{"compound": "Au3PS3", "space_group": "R3c", "system": "neutral S-on-P antisite, 28-atom cell, from the pure elements", "method": "DFT-PBE", "remark": "doubtful: it includes the strain energy of another functional's geometry", "energy of formation [eV]": 1.44}
{"compound": "alpha-Si3N4", "system": "neutral Si vacancy (V_Si) (site 2 of 2), 28-atom cell, N-rich", "method": "PET-OMat-S (machine-learned potential)", "remark": "doubtful: the cell, or its vacuum, may be too small for this result", "energy of formation [eV]": 8.21}
{"compound": "Mo4Se7Te", "space_group": "Pm", "system": "neutral Mo vacancy (site 2 of 4), 24-atom cell, from the pure elements", "method": "vdW-DF-C09", "remark": "doubtful: it includes the strain energy of another functional's geometry", "energy of formation [eV]": 4.38}
{"compound": "cubic RuMoWTa", "space_group": "#216", "system": "neutral Ta vacancy (V_Ta), 32-atom cell, from the pure elements", "method": "DFT-PBE", "remark": "doubtful: it includes the strain energy of another functional's geometry", "energy of formation [eV]": 1.56}
{"compound": "Al3PAsSb", "space_group": "Cm", "system": "neutral Sb vacancy, 36-atom cell, from the pure elements", "method": "SCAN", "remark": "doubtful: it includes the strain energy of another functional's geometry", "energy of formation [eV]": 3.37}
{"compound": "wurtzite AlN", "space_group": "P63mc", "system": "neutral Al vacancy, 36-atom cell, N-rich", "method": "DFT (LDA)", "remark": "doubtful: it includes the strain energy of another functional's geometry", "energy of formation [eV]": 6.31}
{"compound": "orthorhombic ZnCdSSe", "space_group": "#25", "system": "neutral S vacancy (V_S), 32-atom cell, from the pure elements", "method": "DFT-PBE", "energy of formation [eV]": 2.61}
{"compound": "MgGeO3", "space_group": "R32", "system": "neutral Ge vacancy, 40-atom cell, from the pure elements", "method": "DFT-PBE", "energy of formation [eV]": 9.95}
{"compound": "rhombohedral Zn3Cd2S4Se", "space_group": "#160", "system": "neutral Zn vacancy (V_Zn) (next to 4 S), 40-atom cell, from the pure elements", "method": "PBE+D3", "remark": "doubtful: it includes the strain energy of another functional's geometry", "energy of formation [eV]": 4.08}
{"compound": "monoclinic Mo3W2", "space_group": "#12", "system": "neutral Mo vacancy (V_Mo) (site 1 of 2), 25-atom cell, W-rich", "method": "PET-MAD-S 1.6 (machine-learned potential)", "energy of formation [eV]": 3.10}
{"compound": "Sn2Pb3Se4Te", "space_group": "I4mm", "system": "neutral Te-on-Pb antisite (next to 2 Se and 4 Te), 30-atom cell, from the pure elements", "method": "DFT-PBE", "remark": "doubtful: it includes the strain energy of another functional's geometry", "energy of formation [eV]": 1.55}
{"compound": "trigonal Al2GaAs3", "space_group": "#156", "system": "neutral As vacancy (V_As) (next to 4 Al), 24-atom cell, from the pure elements", "method": "PBEsol+D3", "remark": "doubtful: it includes the strain energy of another functional's geometry", "energy of formation [eV]": 3.87}
{"compound": "rock-salt LaSe", "space_group": "#225", "system": "neutral La vacancy (V_La), 32-atom cell, La-rich", "method": "PET-MAD-S 1.6 (machine-learned potential)", "energy of formation [eV]": 1.95}
{"compound": "monoclinic InScSi2O7", "space_group": "#5", "system": "neutral O vacancy (V_O) (site 2 of 4), 33-atom cell, from the pure elements", "method": "MACE-MPA-0 (machine-learned potential)", "energy of formation [eV]": 5.23}
{"compound": "trigonal HfTi2CN2", "space_group": "#156", "system": "neutral Hf vacancy (V_Hf), 24-atom cell, from the pure elements", "method": "PET-OMat-S (machine-learned potential)", "energy of formation [eV]": 4.93}
{"compound": "Na2Re2AsP", "space_group": "P4mm", "system": "neutral Re vacancy, under +3% of biaxial strain in the (001) plane, 24-atom cell, from the pure elements", "method": "optB88-vdW", "remark": "doubtful: it includes the strain energy of another functional's geometry", "energy of formation [eV]": -0.52}
{"compound": "orthorhombic Mo3WSe8", "space_group": "#25", "system": "neutral Se-on-Mo antisite defect (Se_Mo) (site 1 of 3), 24-atom cell, from the pure elements", "method": "PET-OMat-S (machine-learned potential)", "remark": "doubtful: it includes the strain energy of another functional's geometry", "energy of formation [eV]": 4.76}
{"compound": "trigonal PtTaSe4", "space_group": "#164", "system": "neutral Se-on-Pt antisite defect (Se_Pt), 24-atom cell, from the pure elements", "method": "PET-MAD-S 1.6 (machine-learned potential)", "remark": "doubtful: it includes the strain energy of another functional's geometry", "energy of formation [eV]": 2.23}
{"compound": "orthorhombic Sr2Li2CTe", "space_group": "#31", "system": "neutral Li vacancy (V_Li) (11-fold site), 24-atom cell, from the pure elements", "method": "DFT-PBEsol", "energy of formation [eV]": 1.18}
{"compound": "orthorhombic TiZrN2", "space_group": "#59", "system": "neutral N vacancy (V_N) (next to 4 Ti and 2 Zr), 32-atom cell, from the pure elements", "method": "r2SCAN+rVV10", "remark": "doubtful: it includes the strain energy of another functional's geometry", "energy of formation [eV]": 3.56}
{"compound": "MnP-type PtSi", "system": "neutral Pt vacancy (V_Pt), 32-atom cell, Pt-rich", "method": "DFT-PBE", "remark": "doubtful: it includes the strain energy of another functional's geometry", "energy of formation [eV]": 1.41}
{"compound": "MoWTe4", "space_group": "P-1", "system": "neutral Te vacancy (site 1 of 4), 24-atom cell, from the pure elements", "method": "DFT-r2SCAN", "remark": "doubtful: it includes the strain energy of another functional's geometry", "energy of formation [eV]": 3.16}
{"compound": "tetragonal TiZr2HfO8", "space_group": "#111", "system": "neutral O interstitial (O_i), 24-atom cell, from the pure elements", "method": "MACE-MPA-0 (machine-learned potential)", "energy of formation [eV]": 2.07}
{"compound": "tetragonal Ti6Hf2CN7", "space_group": "#139", "system": "neutral N vacancy (V_N) (site 1 of 3), 32-atom cell, from the pure elements", "method": "MACE-MPA-0 (machine-learned potential)", "energy of formation [eV]": 3.15}